Calculated properties

At the r2SCAN+rVV10 level, a free-standing (101) film of 6 cation layers cut from tetragonal (P42/nmc) HfO2 (indexed on a 3.6 × 3.6 × 5.2 Å cell, bare, doped with 1 Al for Hf and 1 interstitial H per 45 Å² cell, dopants in the outermost cation layer) (remark: this method missed its lab check; includes the doped film's leaving its phase; the doped film is only metastable with the dopants in the middle) shows an Al segregation energy with respect to the middle of the slab (negative values favor segregation) of -2.259 eV per Al.
According to one-shot HSE06 on r2SCAN+rVV10 orbitals and geometries, a free-standing (101) film of 6 cation layers cut from tetragonal (P42/nmc) ZrO2 (indexed on a 3.6 × 3.6 × 5.2 Å cell, bare, doped with 1 Al for Zr and 1 interstitial H per 45 Å² cell, dopants in the outermost cation layer) (remark: the same calculation in r2SCAN+rVV10 missed its lab check; the doped film is only metastable with the dopants in the middle) has an Al segregation energy with respect to the middle of the slab (negative values favor segregation) of -1.677 eV per Al.